NaTl4In5Se10 (space group R-3m), (0001) surface by r²SCAN+rVV10 → surface energy 0.3 J/m²
Ti2TaO3 (space group P4/mmm), (100) surface by r2SCAN meta-GGA → surface energy 1.6 J/m²
manganese scandium aluminum oxide Mn<sub>2</sub>Sc<sub>3</sub>AlO<sub>8</sub> (space group P4<sub>3</sub>32, #212), (210) surface by r²SCAN+U → surface energy 1.6 J/m²
Sr<sub>2</sub>Ca<sub>2</sub>GeTe<sub>2</sub>(111) surface (space group Fdd2, #43) by r²SCAN+rVV10 (remark: may be polar) → surface energy 0.7 J/m²
KBa<sub>24</sub>Sb<sub>6</sub>I<sub>29</sub>(001) surface (space group C2/m, #12) by r2SCAN meta-GGA (remark: perhaps lowered by a distortion) → surface energy 0.1 J/m²
HgZn<sub>3</sub>Se<sub>3</sub>S(22-3) surface (space group Cm, #8) by r²SCAN+rVV10 → surface energy 0.5 J/m²
NdIr2Si2 (space group P4/nmm), (100) surface by r2SCAN meta-GGA → surface energy 1.8 J/m²
Ta2Co3Al (space group P63/mmc), (11-21) surface by r2SCAN meta-GGA → surface energy 2.8 J/m²
praseodymium rhodium telluride Pr<sub>3</sub>RhTe<sub>4</sub> (space group Cc, #9), (010) surface by r²SCAN+rVV10 → surface energy 0.9 J/m²
cadmium zinc tin nitride CdZn<sub>2</sub>Sn<sub>3</sub>N<sub>6</sub> (space group Pna2<sub>1</sub>, #33), (201) surface by r²SCAN+rVV10 → surface energy 1.8 J/m²
LiCa<sub>2</sub>ICl<sub>3</sub>F(001) surface (space group P-1, #2) by r²SCAN+rVV10 → surface energy 0.1 J/m²
gallium tin sulfide Ga<sub>2</sub>Sn<sub>2</sub>S<sub>5</sub> (space group Pna2<sub>1</sub>, #33), (010) surface by r2SCAN meta-GGA → surface energy 0.3 J/m²
CdZnGe<sub>2</sub>As<sub>4</sub>(103) surface (space group I-4, #82) by r2SCAN meta-GGA → surface energy 0.7 J/m²
lanthanum nickel hafnium oxide La<sub>2</sub>NiHfO<sub>6</sub> (space group P2<sub>1</sub>/c, #14), (111) surface by r²SCAN+U → surface energy 1.4 J/m²
platinum boride Pt<sub>3</sub>B (space group P222<sub>1</sub>, #17), (111) surface by r2SCAN meta-GGA → surface energy 1.6 J/m²
intermetallic Ti<sub>3</sub>Pt(110) surface (space group Pm-3n, #223) by r2SCAN meta-GGA → surface energy 2.3 J/m²
GeSi<sub>11</sub>C<sub>12</sub>(11-21) surface (space group P31m, #157) by r2SCAN meta-GGA (remark: may be polar) → surface energy 3.4 J/m²
Na (space group P42/mnm), (211) surface by r2SCAN meta-GGA → surface energy 0.2 J/m² [measured: Na (bcc, Im-3m): mean surface energy = 0.273 J/m² (polycrystal, ultrasonic measurement)]
cobalt phosphide CoP (space group P2<sub>1</sub>/c, #14), (100) surface by r2SCAN meta-GGA → surface energy 0.9 J/m²
Ga<sub>3</sub>P<sub>6</sub>N<sub>13</sub>(12-32) surface (space group R3m, #160) by r2SCAN meta-GGA (remark: may be polar) → surface energy 2.0 J/m²
cesium rubidium platinum telluride Cs<sub>5</sub>RbPtTe<sub>2</sub> (space group Pnma, #62), (210) surface by r²SCAN+rVV10 → surface energy 0.3 J/m²
intermetallic PtGaAl(331) surface (space group F-43m, #216) by r2SCAN meta-GGA → surface energy 1.3 J/m²
intermetallic CoPt<sub>2</sub>Zn(212) surface (space group P4/mmm, #123) by r2SCAN meta-GGA → surface energy 1.8 J/m²
intermetallic Mg<sub>8</sub>Rh<sub>5</sub>(111) surface (space group Fd-3m, #227) by r2SCAN meta-GGA → surface energy 1.3 J/m²
intermetallic La<sub>3</sub>Ni<sub>2</sub>Cu<sub>9</sub>(012) surface (space group Immm, #71), NM calculation by r2SCAN meta-GGA → surface energy 1.2 J/m²
SrCa3Lu8O16 (space group P-4m2), (001) surface by r2SCAN meta-GGA → surface energy 1.2 J/m²
B<sub>4</sub>As<sub>3</sub>S<sub>4</sub>(10-12) surface (space group P312, #149) by r²SCAN+rVV10 (remark: may be polar) → surface energy 0.8 J/m²
manganese titanium oxide Mn<sub>6</sub>Ti<sub>8</sub>O<sub>25</sub> (space group Pm-3m, #221), (210) surface by r²SCAN+rVV10 (remark: may be polar) → surface energy 1.2 J/m²
Cu<sub>3</sub>SbS<sub>3</sub>(100) surface (space group Pnma, #62) by r²SCAN+rVV10 → surface energy 0.5 J/m²
lithium zinc gallium oxide LiZn<sub>2</sub>GaO<sub>4</sub> (space group Pmn2<sub>1</sub>, #31), (120) surface by r2SCAN meta-GGA → surface energy 1.1 J/m²
barium lead selenide BaPbSe<sub>2</sub> (space group Fd-3m, #227), (100) surface by r2SCAN meta-GGA → surface energy 0.2 J/m²
Lu6Sc5AlO18 (space group Cm), (100) surface by r2SCAN meta-GGA → surface energy 1.2 J/m²